ZrNbAlC (P-6m2, no. 187) | hybrid DFT (HSE06) (remark: doubtful: it includes the strain energy of another functional's geometry) | formation energy from the elements: -0.73 eV/atom
Sn$_2$PtS$_3$Se$_3$ (P3m1, no. 156), $\mathrm{I_{Se}}$ center (site 1 of 3), substituted fraction x = 1/12 | HSE06+D3(BJ) | calculated occupied-unoccupied gap: 0.000 eV
Sc5RuAu4 (P4/mmm) | DFT-PBEsol | elastic stiffness c33: 154.2 GPa | elastic stiffness c44: 50.94 GPa | Hill-averaged Poisson ratio: 0.352
InGa$_2$BAs$_4$ (Cm, no. 8) | DFT (r2SCAN) | cell volume per atom: 21.7 Å3/atom
Ir$_2$Cu$_3$ (R-3m, no. 166), (10-11)-oriented surface, 4.6 Å thick | SOGGA | DOS near E$_F$ (about ±0.2 eV): 1.063 states/eV per atom
LaPd (P21/m) | DFT-PBEsol | Θ$_D$ (elastic): 182.0 K
Cs$_2$Se (Fdd2, no. 43), (010)-oriented surface, 9.6 Å thick | HISS | ionisation energy: 3.22 eV
LaTiIr2Ga (I-4m2), (100) surface, 4.1 Å film | optB88-vdW | work function φ: 3.18 eV
Zr3RuRh2 (P-3m1), (10-10) surface, 4.0 Å film | DFT (LDA) | DOS near E$_F$ (about ±0.2 eV): 0.892 states/eV per atom
CdVO$_3$ (Pnma, no. 62), (100)-oriented surface, 14.3 Å thick | DFT-PBEsol | work function φ: 3.55 eV
RbCl$_2$F (Cm, no. 8), (010)-oriented surface, 6.9 Å thick | DFT-PBEsol | ionisation energy: 6.08 eV
Ti8PbSi3N4 (R-3m) | HISS | cell volume per atom: 12.8 Å3/atom